Computed values

r2SCAN meta-GGA gives Li2AuIn in F-43m an imaginary dielectric function ε_2 (interband only) at 3 eV of 1.4 and an imaginary dielectric function ε_2 (interband only) at 5 eV of 6.6.

r2SCAN meta-GGA gives Pd9Ga2Te in P4/mmm an imaginary dielectric function ε_2 (interband only) at 0.5 eV of 56, an imaginary dielectric function ε_2 (interband only) at 0.75 eV of 40, an imaginary dielectric function ε_2 (interband only) at 1 eV of 49, an imaginary dielectric function ε_2 (interband only) at 1.25 eV of 47, an imaginary dielectric function ε_2 (interband only) at 1.5 eV of 43 and an imaginary dielectric function ε_2 (interband only) at 2 eV of 31.

r2SCAN meta-GGA predicts that ZrZnGe in P4/nmm has an imaginary dielectric function ε_2 (interband only) at 3 eV of 16 and an imaginary dielectric function ε_2 (interband only) at 5 eV of 14.

r2SCAN meta-GGA gives CrFe in Cmme an imaginary dielectric function ε_2 (interband only) at 0.5 eV of 94, an imaginary dielectric function ε_2 (interband only) at 0.75 eV of 80, an imaginary dielectric function ε_2 (interband only) at 1 eV of 58, an imaginary dielectric function ε_2 (interband only) at 1.25 eV of 43, an imaginary dielectric function ε_2 (interband only) at 1.5 eV of 37 and an imaginary dielectric function ε_2 (interband only) at 2 eV of 32.

r2SCAN meta-GGA gives Ni3Sb2Se2 in C2/m an imaginary dielectric function ε_2 (interband only) at 0.5 eV of 75, an imaginary dielectric function ε_2 (interband only) at 0.75 eV of 54, an imaginary dielectric function ε_2 (interband only) at 1 eV of 42, an imaginary dielectric function ε_2 (interband only) at 1.25 eV of 30, an imaginary dielectric function ε_2 (interband only) at 1.5 eV of 26 and an imaginary dielectric function ε_2 (interband only) at 2 eV of 20.

r2SCAN meta-GGA gives Mg3Au7 in C2/m an imaginary dielectric function ε_2 (interband only) at 0.5 eV of 126, an imaginary dielectric function ε_2 (interband only) at 0.75 eV of 60, an imaginary dielectric function ε_2 (interband only) at 1 eV of 31, an imaginary dielectric function ε_2 (interband only) at 1.25 eV of 17, an imaginary dielectric function ε_2 (interband only) at 1.5 eV of 12 and an imaginary dielectric function ε_2 (interband only) at 2 eV of 9.9.

r2SCAN meta-GGA predicts that CeNi4Cd in F-43m has an imaginary dielectric function ε_2 (interband only) at 3 eV of 14 and an imaginary dielectric function ε_2 (interband only) at 5 eV of 10.

r2SCAN meta-GGA predicts that Cr3AlC in Pm-3m has an imaginary dielectric function ε_2 (interband only) at 3 eV of 15 and an imaginary dielectric function ε_2 (interband only) at 5 eV of 9.2.

r2SCAN meta-GGA predicts that MgNiGe in I4/mmm has an imaginary dielectric function ε_2 (interband only) at 3 eV of 8.4 and an imaginary dielectric function ε_2 (interband only) at 5 eV of 10.

r2SCAN meta-GGA predicts that MnPd7As2 in I4/mmm has an imaginary dielectric function ε_2 (interband only) at 0.5 eV of 69, an imaginary dielectric function ε_2 (interband only) at 0.75 eV of 33, an imaginary dielectric function ε_2 (interband only) at 1 eV of 26, an imaginary dielectric function ε_2 (interband only) at 1.25 eV of 25, an imaginary dielectric function ε_2 (interband only) at 1.5 eV of 24 and an imaginary dielectric function ε_2 (interband only) at 2 eV of 20.

r2SCAN meta-GGA gives Mo2Fe3Si in P63/mmc an imaginary dielectric function ε_2 (interband only) at 0.5 eV of 81, an imaginary dielectric function ε_2 (interband only) at 0.75 eV of 55, an imaginary dielectric function ε_2 (interband only) at 1 eV of 42, an imaginary dielectric function ε_2 (interband only) at 1.25 eV of 40, an imaginary dielectric function ε_2 (interband only) at 1.5 eV of 35 and an imaginary dielectric function ε_2 (interband only) at 2 eV of 30.

r2SCAN meta-GGA gives Ba2YO4 in I4/mmm an imaginary dielectric function ε_2 (interband only) at 0.5 eV of 8.6, an imaginary dielectric function ε_2 (interband only) at 0.75 eV of 7.7, an imaginary dielectric function ε_2 (interband only) at 1 eV of 11, an imaginary dielectric function ε_2 (interband only) at 1.25 eV of 7.8, an imaginary dielectric function ε_2 (interband only) at 1.5 eV of 2.0 and an imaginary dielectric function ε_2 (interband only) at 2 eV of 0.13.